Computed values

crystal  case  method  remark  result
gallium-doped 4H-SiC (P6_3mc) containing 1.0×10²¹ cm⁻³ of substitutional Ga_Si (2.08% of that sublattice)  periodic array of neutral dopants, site beside 4 C (hexagonal), at the undoped r2SCAN lattice, site symmetry 3m  DFT (r2SCAN)  not checked against measurements; another form is close in energy, and other methods may prefer it  average Ga nearest-neighbor distance 1.998 Å; smallest interatomic separation between Ga and its nearest neighbors (NN) 1.998 Å; longest first-neighbour distance around the gallium atom 1.999 Å; displacement of the Ga atom from its ideal lattice site 0.01 Å; average nearest-neighbor distance of the replaced atom in the undoped crystal 1.888 Å; direction-averaged linear strain of the lattice at zero stress 0.144 %
heavily gallium-doped 3C-SiC (F-43m) with 0.926% silicon-site substitution (4.5×10²⁰ cm⁻³)  ordered array of charge-neutral dopants, undoped r2SCAN cell parameters, dopant point group -43m  DFT (r2SCAN)  not checked against measurements  average Ga nearest-neighbor distance 2.000 Å; displacement of the Ga atom from its ideal lattice site 0.00 Å; average nearest-neighbor distance of the replaced atom in the undoped crystal 1.887 Å